First-principles data

rev-vdW-DF2 run on α-cristobalite SiO2(101) surface with 4.9 single silanol groups per nm², band of the Al-O stretch of OH bonded to Al and Hf (mixed with the Hf-O stretch of OH bonded to Al and Hf; Hf-O stretch of OH bonded to Hf and Si; one mode per cell) at the reacting site after the step Hf-O-H* + AlMe3 → Hf-O-AlMe2* + CH4 (earlier: HfCl4 binds at O-H and loses Cl as HCl, then H2O replaces the grafted group's Cl with OH, releasing HCl (three times)), 1.6 nm² per periodic cell (remark: such values missed their lab check in r2SCAN+rVV10; the product may have lower forms; less sure, as it couples to atoms that were held) finished: harmonic normal-mode frequency = 421 cm^-1